Computed values

amorphous Ga-Zn-O with Ga:Zn = 1:2, Zn atom (bonded to 4 O; 3.26 Å from the defect) at an O vacancy holding two H (charge 0; as two H on metals; the missing O was bonded to 1 Ga and 3 Zn; nearest metals Ga at 1.8 Å, Zn at 2.1 Å, Zn at 2.2 Å, Zn at 3.1 Å and Zn at 3.2 Å)
functional: HSE06 on r2SCAN geometries
remark: such values missed their lab check; a learned potential made the glass; includes a lasting rearrangement of the glass
quadrupole coupling C_Q of ⁶⁷Zn: 24.6 MHz

amorphous In-Zn oxide (In:Zn = 1:5), Zn atom (bonded to 4 O; 2.87 Å from the defect) at interstitial H (charge -1; as H on metal; nearest metals In at 1.8 Å, Zn at 1.8 Å, Zn at 2.8 Å, Zn at 2.9 Å and Zn at 3.0 Å)
functional: HSE06 on r2SCAN geometries
remark: such values missed their lab check; a learned potential made the glass; usually not the lowest form at this charge; the sign means little, as η is near 1
quadrupole coupling C_Q of ⁶⁷Zn: -16.3 MHz

amorphous In-Zn oxide (In:Zn = 1:3), Zn atom (bonded to 4 O; 3.95 Å from the defect) at interstitial H (charge +1; as a hydroxyl; nearest metals Zn at 2.3 Å, Zn at 2.4 Å, In at 2.6 Å, In at 2.8 Å and In at 2.9 Å)
functional: HSE06 on r2SCAN geometries
remark: such values missed their lab check; a learned potential made the glass
quadrupole coupling C_Q of ⁶⁷Zn: 16.0 MHz

amorphous multicomponent oxide with In, Ga and Zn cations in a mole ratio of 1:3:6, Zn atom (neighbours O at 1.93, 2.01 and 2.04 Å; H at 1.64 Å; nearest metal Zn at 2.92 Å; 1.64 Å from the defect) at an O vacancy holding two H (charge +2; as one H on metal and a hydroxyl; the missing O was bonded to 4 Zn; nearest metals Zn at 1.8 Å, Zn at 2.1 Å, Zn at 2.7 Å, Zn at 2.9 Å and Ga at 3.5 Å)
functional: r2SCAN
remark: such values missed their lab check; a learned potential made the glass
quadrupole coupling C_Q of ⁶⁷Zn: -15.6 MHz
field-gradient asymmetry η: 0.38

amorphous multicomponent oxide with In, Ga and Zn cations in a mole ratio of 2:1:3, Zn atom (bonded to 4 O at 1.88 to 2.09 Å), defect-free quenched configuration #7
functional: r2SCAN
remark: such values missed their lab check; a learned potential made the glass; the sign means little, as η is near 1
quadrupole coupling C_Q of ⁶⁷Zn: -23.5 MHz
field-gradient asymmetry η: 0.90

amorphous Ga-Zn-O with Ga:Zn = 1:5, Zn atom (bonded to 5 O; 2.83 Å from the defect) at an O vacancy holding two H (charge +2; as one H on metal and a hydroxyl; the missing O was bonded to 1 Ga and 3 Zn; nearest metals Ga at 1.7 Å, Zn at 2.1 Å, Zn at 2.1 Å, Zn at 2.3 Å and Zn at 3.4 Å)
functional: r2SCAN
remark: such values missed their lab check; a learned potential made the glass
quadrupole coupling C_Q of ⁶⁷Zn: -19.8 MHz
field-gradient asymmetry η: 0.78

amorphous Ga-Zn-O with Ga:Zn = 1:1, Zn atom (bonded to 4 O at 1.90 to 2.06 Å) (the lower in coupling of 2 such), defect-free quenched configuration #3
functional: HSE06 on r2SCAN geometries
remark: such values missed their lab check; a learned potential made the glass
quadrupole coupling C_Q of ⁶⁷Zn: -27.1 MHz

amorphous In-Zn-O with In:Zn = 2:1, Zn atom (with a share of the trapped electrons; neighbours O at 1.96, 1.98 and 2.07 Å; nearest metal In at 2.62 Å; 3.88 Å from the defect) at interstitial H (charge -1; as a hydroxyl; nearest metals Zn at 2.5 Å, In at 2.6 Å, In at 2.6 Å, Zn at 2.7 Å and In at 2.9 Å)
functional: r2SCAN
remark: such values missed their lab check; a learned potential made the glass; it may ionize in a larger cell; metals trap two of the electrons, and in HSE06 such forms are almost never as stable as charge +1; includes a lasting rearrangement of the glass; the sign means little, as η is near 1
quadrupole coupling C_Q of ⁶⁷Zn: -15.3 MHz
field-gradient asymmetry η: 0.86